Computed values

Formula, Case, Theory, Remark, "Absorption energy E_abs (O from gaseous H2O minus H2, negative values exothermic) [eV]", Energy relative to adsorbed O [eV]
subsurface interstitial O in stepped Rh(211), "1.4 O atoms/nm², lowest-energy site 2.15–4.3 Å below the surface", RPBE on rescaled rev-vdW-DF2 geometries, the same calculation in rev-vdW-DF2 missed its lab check on pure metals, 3.66, 3.40